Task: estimate the r2SCAN + SOC result for AgCdO2 (C2/m, no. 12).
Answer: E_g (r2SCAN+SOC) 0.08 eV

Q: What does r2SCAN + SOC give for Na2Li2TiS4 (I-42m)?
A: The E_g (r2SCAN+SOC) is 2.96 eV.

Q: What does r2SCAN + SOC give for YCuO3 (Pbcm, no. 57)?
A: The E_g (r2SCAN+SOC) is 1.33 eV.

Q: What does r2SCAN + SOC give for NaCa2IO6 (P21/c)?
A: The E_g (r2SCAN+SOC) is 3.72 eV.

Q: What does r2SCAN + SOC give for ordered Na0.5Li0.5LaTi2O6 (P1, no. 1)?
A: The E_g (r2SCAN+SOC) is 2.69 eV.

Task: estimate the r2SCAN + SOC result for Ca3Sc2Si3O12 (Ia-3d).
Answer: E_g (r2SCAN+SOC) 4.77 eV

Task: estimate the r2SCAN + SOC result for KNaHfO3 (C2/c).
Answer: E_g (r2SCAN+SOC) 4.31 eV

Task: estimate the r2SCAN + SOC result for RbCO (I4/mmm, no. 139).
Answer: E_g (r2SCAN+SOC) 2.76 eV